Simulation summary

With GAM, we obtain for tetragonal TiYGe (P4/nmm, no. 129) a ΔH_f of -0.5 eV/atom.
Calculations on Sc5Co4Ga (P4/mmm) (+2.4% uniaxial strain along [100]) with PBEsol yield a magnetization M of 0.0 μB/atom.
With HSE06@PBE, we obtain for a nanosheet of BiSb3SeTe5 (+2% in-plane uniaxial strain perpendicular to the shortest lattice vector) (remark: doubtful) a CBM depth below vacuum of 4.2 eV.
Calculations on rhombohedral Al3Ga4N3Sb4 (R3m, no. 160) with r²SCAN yield a ΔH_f of 0.0 eV/atom.